Computed values

At the RPBE level, Ni diffusion in bulk hcp Ru (remark: the same calculation in r2SCAN missed its lab check) shows an excess energy of Ni on a substitutional site over the most favorable Ni configuration there of 0.00 eV and a relative stability of the Ni_Ru–V_Ru pair (energy above the most stable Ni state there) of 2.56 eV.